DFT results

gaseous ZrCl2(OH) (name: dichloro(hydroxo)zirconium) was studied in B2GP-PLYP-D3(BJ)//ωB97X-D3(BJ) (remark: not checked against measurements), where its vertical ionization potential equals 7.58 eV, its IP_ad equals 7.38 eV, its E(neutral) − E(anion) with both at the neutral equilibrium geometry equals 0.87 eV, its EA (adiabatic) equals 0.98 eV and its vertical photodetachment energy of the anion equals 1.24 eV.
The etch step (*O)3Hf(OH) + HCl(g) → (*O)3HfCl + H2O(g) (HCl replacing OH; Hf in place of the reacting Si atom) on α-cristobalite SiO<sub>2</sub>(101) surface with 4.9 single silanols/nm² (1.63 nm² cell) was studied in RPBE//r2SCAN+rVV10 (remark: not checked against measurements; a lower adsorbed state, with the proton already passed, may exist), where its energy change on adsorption of the intact reactant (negative if bound) equals -0.21 eV.
the reaction NO* → N* + O* on Ni/Si-terminated NiSi(010) (axes b < a < c) was studied in rev-vdW-DF2 (remark: not checked against measurements), where its ΔE of reaction with adsorbates at infinite separation equals -3.03 eV.
Within CCSD(T)//ωB97X-D3(BJ), the gas-phase dissociative ionization e⁻ + CF2Br2 → CF2Br + Br⁺ + 2 e⁻ is found to have a thermodynamic threshold energy at 0 K of 14.39 eV.
Within r2SCAN with HSE06 band edges, As on O's site in bixbyite In2O3 (Ia-3) (remark: an unsure finite-size correction; a charge may not be stable; the host's gap may be too narrow; this method missed its lab check) is found to have a trap level E<sub>t</sub> − E<sub>v</sub> (5+/4+) of 1.41 eV, a trap depth E<sub>c</sub> − E<sub>t</sub> (5+/4+) of 1.19 eV, a trap level E<sub>t</sub> − E<sub>v</sub> (4+/3+) of 1.51 eV and a trap depth E<sub>c</sub> − E<sub>t</sub> (4+/3+) of 1.10 eV.
SrPdTl2 (Cmcm) (r2SCAN structure, axes a < c < b) was studied in GGA-PBEsol, where its ballistic conductance per unit area across the (001) plane equals 0.454 ×10¹⁵ S/m², its ballistic conductance per unit area across the (100) plane equals 0.535 ×10¹⁵ S/m², its ballistic conductance per unit area across the (010) plane equals 0.413 ×10¹⁵ S/m², its ballistic conductance per unit area across the (110) plane equals 0.526 ×10¹⁵ S/m², its ballistic conductance per unit area across the (101) plane equals 0.513 ×10¹⁵ S/m² and its ballistic conductance per unit area across the (011) plane equals 0.467 ×10¹⁵ S/m².
the gas-phase dissociative ionization e⁻ + SiHClBrI → SiClBrI + H⁺ + 2 e⁻ was studied in CCSD(T)//ωB97X-D3(BJ) (remark: not checked against measurements), where its thermodynamic threshold energy at 0 K equals 17.34 eV.
Within detailed balance with unit sticking on optB88-vdW//rev-vdW-DF2, Al(C2H5)2(EtCp) adsorbed on Al/Ir-terminated IrAl(110) (remark: the same calculation in rev-vdW-DF2 missed its lab check on binding energies) is found to have a base-10 logarithm of the desorption rate constant in s⁻¹ at 200 °C of -10.6, a base-10 logarithm of the desorption rate constant in s⁻¹ at 300 °C of -5.0 and a base-10 logarithm of the desorption rate constant in s⁻¹ at 400 °C of -1.1.